Simulation summary

Calculations on the (110) surface of PbSnTe2 [P4/mmm] (9.5 Å film) with DFT-PBEsol yield an electron affinity of 3.87 eV. Calculations on the (001) surface of LiAlO2 [P41212] (4.7 Å film) with DFT-PBEsol yield an electron affinity of 2.60 eV. Calculations on a two-dimensional crystal of rhombohedral BiSbSe$_{3}$ [R3m] (1 layer) with PBEsol+D3 (remark: doubtful) yield an electron affinity of 4.93 eV. Calculations on the (110) B2 KI surface (9.2 Å film) with HSEsol yield an electron affinity of 1.82 eV. When KI (Fm-3m) is measured, the electron affinity is 1.2 eV. Calculations on the (010) monoclinic ordered In$_{0.5}$Ga$_{0.5}$N surface [Cm] (10.1 Å film) with DFT-PBEsol yield an electron affinity of 4.70 eV. Calculations on the (100) orthorhombic Zn$_{2}$HgS$_{2}$Se surface [Imm2] (7.9 Å film) with PBE+D4 yield an electron affinity of 4.16 eV. With DFT-r2SCAN, we obtain for the (11$\bar{2}$0) hexagonal TiRbPBr$_{2}$ surface [P$\bar{6}$m2] (8.4 Å film) an electron affinity of 4.17 eV. With DFT-r2SCAN, we obtain for the (110) B1 BaSe surface (6.9 Å film) an electron affinity of 2.21 eV. Experiment gives BaSe (cubic, Fm-3m) an electron affinity of 0.95 eV (298 K). With DFT (LDA), we obtain for a two-dimensional crystal of trigonal GaInSeTe [P3m1] (2 layers) (remark: doubtful) an electron affinity of 4.81 eV. Calculations on the (010) monoclinic GaIn$_{2}$AsP$_{2}$ surface [Cc] (18.5 Å film) with DFT-r2SCAN yield an electron affinity of 4.03 eV. With DFT-HSE06, we obtain for the (100) orthorhombic Ga$_{2}$S$_{3}$ surface [Imm2] (12.6 Å film) an electron affinity of 3.56 eV. With DFT-PBEsol, we obtain for the (0001) ilmenite-type NbLiO$_{3}$ surface [R$\bar{3}$] (4.7 Å film) an electron affinity of 2.56 eV. Experimentally, NbLiO3 (R3c) has an electron affinity of 1.5 eV.